According to DFT (r2SCAN), La3Cu4Al4 (space group I-43m) has a number of electrons in occupied 3p states per Al atom of 2.4 and a barycentre of the filled part of the Al 3p band referenced to the Fermi energy of -2.48 eV. At the DFT (r2SCAN) level, lithium zinc bromide (Li2ZnBr4) (space group Pnma) shows a pressure coefficient of the band gap dE_g/dP of 21.0 meV/GPa, a computed band gap volume deformation potential of -0.43 eV, a computed rate of change of the minimum vertical gap with the natural logarithm of volume of -0.43 eV and a modulus of hydrostatic compression of 20.6 GPa.